First-principles data

| Crystal | Space group | System | Method | Remark | Result |
|---|---|---|---|---|---|
| amorphous-Al2O3/β-Ga2O3(-201) stack | - | O atom (bonded to 1 Al at 1.99 Å and 3 Ga at 2.02 to 2.06 Å; 2.6 Å from the defect's centre; 1.2 Å into the β-Ga2O3 from the interface) at an O vacancy (charge 0; 3.1 Å into the β-Ga2O3 from the interface) in a stack | PBEsol ΔSCF on HSE06 geometries | atoms' shifts narrowly missed their lab check; one small model of the interface; the glass has partly ordered | core-level O 1s binding-energy shift (relative to the mean line inside the β-Ga2O3 without the defect) -0.01 eV; initial-state part of the O 1s shift (relative to the mean line inside the β-Ga2O3 without the defect) 0.20 eV; final-state (screening) part of the O 1s shift (relative to the mean line inside the β-Ga2O3 without the defect) -0.21 eV |
| hexagonal lanthana | P-3m1 | Si–O complex (Si(La)–O(i)), charge -1, on the O site with 4 La at 2.37 to 2.45 Å, atom: O with 1 Si at 1.68 Å and 3 La at 2.63 to 2.77 Å, 1.7 Å from the defect | PBEsol ΔSCF on r2SCAN geometries | such values missed their lab check | core-level O 1s binding-energy shift (relative to the same site in the perfect crystal) 0.71 eV; core-level O 1s binding-energy shift (relative to the mean over O's sites in the perfect crystal) 0.84 eV |
| monoclinic hafnia | - | Ca–W complex (CaHf–WHf), charge 0, atom: O with 1 W at 1.83 Å, 1 Hf at 2.19 Å and 1 Ca at 2.42 Å, 1.8 Å from the defect | PBEsol ΔSCF on r2SCAN geometries | such values missed their lab check | core-level O 1s binding-energy shift (relative to the same site in the perfect crystal) 0.62 eV; core-level O 1s binding-energy shift (relative to the mean over O's sites in the perfect crystal) 0.38 eV |